Simulation summary

formula	symmetry	system	functional	remark	result
ordered GaP$_{0.5}$As$_{0.5}$	P3m1, trigonal	cell parameters taken from Al$_{2}$PAs	DFT-PBEsol	-	bulk elastic modulus 72 GPa
HfSnGe$_{4}$Si$_{2}$O$_{16}$	C2/m, monoclinic	+1.5% [001]/[010] shear strain	DFT-PBEsol	-	direction-averaged hole mass m$_{h}$ (harmonic mean) 1.496 m0; energy relative to the unstrained structure 0.862 meV per atom; tangential stress 1.892 GPa
ordered In$_{0.25}$Al$_{0.75}$Sb$_{0.25}$As$_{0.75}$	Cm, monoclinic	-	MACE-MPA-0 (machine-learned potential)	-	lowest Γ-point phonon frequency excluding acoustic modes (imaginary reported as negative) 70.10 cm-1
B6P	R-3m	at 6 GPa	AM05	without LO-TO splitting	highest Γ-point phonon frequency 1096 cm-1
Ba2SrZr3O9	Pmm2	-	DFT-PBEsol	-	electron band mass 0.57 m0
barium zirconium ruthenium oxide Ba$_{2}$ZrRuO$_{6}$	Fm$\bar{3}$m, cubic	cell parameters taken from Ba$_{2}$TiRuO$_{6}$	SevenNet-l3i5 (machine-learned potential)	-	polycrystalline longitudinal elastic wave velocity v$_{l}$ 6.925 km/s; transverse wave speed c$_{T}$ in a polycrystalline solid 3.636 km/s; elastic Debye temperature θ$_{D}$ 511.8 K
W2MoSi6	C2/m	-	SevenNet-l3i5 (machine-learned potential)	-	lowest Γ-point phonon frequency excluding acoustic modes (imaginary reported as negative) 102.3 cm-1
Ti$_{2}$CSi	Pmmn, orthorhombic	at 3 GPa	DFT-PBEsol	-	density of states within about 0.2 eV of the Fermi energy 0.376 states/eV per atom
titanium molybdenum nitride TiMoN$_{2}$	P$\bar{6}$m2, hexagonal	-	DFT (LDA)	doubtful: it includes the strain energy of another functional's geometry	E$_{f}$ -1.37 eV per atom
PbS	-	sheet	PET-OMat-S (machine-learned potential)	-	average two-dimensional elastic modulus E$_{2D}$ 48.61 N/m
In2GaAlP4	R3m	+2.4% uniaxial strain along [11-20], other dimensions held	DFT-PBE	-	mean nearest-neighbor separation 2.440 Å; shortest In–neighbor distance in the first coordination shell 2.537 Å; longest In–X distance (X = first-shell neighbor) 2.594 Å
hexagonal lithium peroxide	-	+1.6% [11$\bar{2}$0] uniaxial strain	DFT-PBE	-	energy relative to the unstrained structure 0.727 meV per atom; tension-positive uniaxial stress 2.188 GPa